Q: What does r²SCAN+rVV10 give for rutile-type TiO2 with 1 substitutional Mg on the Ti sublattice and 1 vacancy on the O sublattice per 8-formula-unit cell (film orientation: (101), in-plane lattice: clamped to RuO2, space group: P1, configuration: lowest in energy found, axes: ideal rutile cell) (remark: not checked against measurements; for one orientation of the dopants; the film keeps a shear from its dopants' order)?
A: The lattice constant a is 4.611 Å, the lattice constant b is 4.466 Å and the lattice constant c is 2.997 Å.

Q: What does r²SCAN ΔSCF on r²SCAN+rVV10 geometries give for a Cl atom (in ClF, which has no bond to the surface; bonded to F; accepting 2 H bonds from N) of reacted ClF3 (split into ClF2 (with no bond to the surface) and F (on H)) on NH2/NH3-terminated AlN(0001) (3:1, one adsorbate on each top Al atom) (coverage 1.00 × 10¹⁴ cm⁻²) (remark: its lab check passed, but had no case like this; the slab has an unscreened polarization field; the slab's own field lowers the top's lines by roughly 0.55 eV against the substrate's; other products may be lower; less sure, as electrons probably drifted into a level that the hole pulls down)?
A: The core-level Cl 2p3/2 binding energy (from the vacuum level of the adsorbate-free surface, calibrated to one measured line) is 204.34 eV.

Task: estimate the r²SCAN result for an In atom (bonded to 6 O; 3.86 Å from the defect) at an O vacancy holding two H (charge 0; as two H on metals; the missing O was bonded to 3 Ga; nearest metals Ga at 1.9 Å, Ga at 2.3 Å, Ga at 2.7 Å, Ga at 3.0 Å and Ga at 3.3 Å) in a-In-Ga-O (cation ratio In:Ga = 1:2) (remark: not checked against measurements; a learned potential made the glass; includes a lasting rearrangement of the glass; with the core hole its sign may differ).
Answer: initial-state In 1s binding-energy shift (relative to its element's mean in the defect-free film) -0.75 eV and initial-state In 1s binding-energy shift (relative to the same atom without the defect) -0.17 eV

Task: estimate the rev-vdW-DF2 result for BH2 on B-precovered Ir(211) (3.7 B/nm²) (slab cell with a surface area of 1.09 nm²) (remark: an adsorbed state may be short-lived).
Answer: net Bader charge on the adsorbate -0.25 e, work function change on adsorption -0.12 eV and highest harmonic wavenumber of the adsorbate 2604 cm-1

Task: estimate the DD-PBE0 on HSE06 geometries result for the nitrogen–sodium complex (N_O–Na_Mg) in MgO (magnesium oxide) (space group Fm-3m) (charge -1, spin 1/2, about C4v symmetry, nucleus: Mg with 5 O at 2.09 to 2.14 Å and 1 N at 2.12 Å, 2.12 Å from the atom with the most spin, mean of 4 alike) (remark: the isotropic part lacks core polarization).
Answer: isotropic ²⁵Mg hyperfine coupling a 3.58 MHz and axial ²⁵Mg hyperfine coupling b (A∥ = a + 2b) -0.20 MHz

Task: estimate the r²SCAN result for interstitial Co in amorphous Y2O3 (q = +3, midgap Fermi level, mean over the most stable site in each supercell) (remark: not checked against measurements; a learned potential made the glass; the glass settled further in some cells).
Answer: solution energy (against bulk Co) 2.04 eV and solution energy (against a free Co atom) -2.58 eV

Q: What does optB88-vdW//rev-vdW-DF2 give for the formation of W(s), C6H6(g), 6 HCN(g) and 6 H2(g) from W(C6H6)2(g) and 3 N2H4(g) (remark: this method missed its lab check, putting depositions too far uphill)?
A: The electronic reaction energy is 4.05 eV, the reaction free energy with each gas at 1 bar (200 °C) is -3.87 eV, the reaction free energy with each gas at 1 bar (300 °C) is -5.17 eV and the reaction free energy with each gas at 1 bar (400 °C) is -6.48 eV.

Task: estimate the r²SCAN result for an O atom (bonded to 3 Ga; 3.98 Å from the defect) at interstitial H (charge -1; as H on metal; nearest metals Zn at 1.6 Å, Zn at 1.7 Å, Zn at 2.8 Å, Ga at 3.0 Å and Zn at 3.1 Å) in a-Ga-Zn-O (cation ratio Ga:Zn = 2:1) (remark: such values missed their lab check; a learned potential made the glass; usually not the lowest form at this charge).
Answer: quadrupole coupling C_Q of ¹⁷O 4.64 MHz and field-gradient asymmetry η 0.59

Q: What does HSE06 on r²SCAN geometries give for an O atom (bonded to 1 In and 2 Ga; 3.13 Å from the defect) at interstitial H (charge -1; as a hydroxyl; nearest metals In at 2.6 Å, Ga at 2.6 Å, In at 2.7 Å, Ga at 2.8 Å and In at 2.8 Å) in non-crystalline In–Ga–Zn oxide with [In]:[Ga]:[Zn] = 2:3:1 (remark: such values missed their lab check; a learned potential made the glass; metals trap two of the electrons, and in HSE06 such forms are almost never as stable as charge +1; includes a lasting rearrangement of the glass)?
A: The quadrupole coupling C_Q of ¹⁷O is 2.84 MHz.

Q: What does DD-r²SCAN give for a substitutional platinum impurity at the zirconium site (Pt_Zr) in monoclinic zirconium dioxide (space group P21/c) (M_tot = 0 μ_B at q = 0, M_tot = 1 μ_B at q = -1) (remark: one charge is never the lowest (negative U))?
A: The mass-weighted displacement ΔQ between the charge states (0/-1) is 2.26 amu^½ Å and the largest displacement of an atom between the charge states (0/-1) is 0.30 Å.

Q: What does rev-vdW-DF2//r²SCAN+rVV10 give for the reaction O-Sn(NMe2)3* + H2O → O-Sn(NMe2)2(OH)* + HNMe2 (co-reactant's ligand exchange; following O-H* + Sn(NMe2)4 → O-Sn(NMe2)3* + HNMe2; the grafted Sn is bonded to two O of the surface) on amorphous InGaZnO4 surface bearing 6.9 OH groups per nm² (in-plane supercell area 1.16 nm²) (remark: not checked against measurements; one patch of a glass that a learned potential made)?
A: The reaction energy (from the separated reactants to the separated products, at the best site found) is -0.40 eV.

Task: estimate the r²SCAN+rVV10//rev-vdW-DF2 result for solid-phase SeOF2 (molecular crystal, space group Pca21, 4 formula units per primitive cell) (remark: the same calculation in rev-vdW-DF2 missed its lab check on differences between like compounds; melting and decomposition are ignored; the crystal's bond lengths may be wrong, to judge by measurements).
Answer: log10 of the vapor pressure in Pa (-50 °C) -2.5, log10 of the vapor pressure in Pa (0 °C) 0.6, log10 of the vapor pressure in Pa (25 °C) 1.7, log10 of the vapor pressure in Pa (50 °C) 2.7 and sublimation temperature at a vapor pressure of 1 Torr 307 K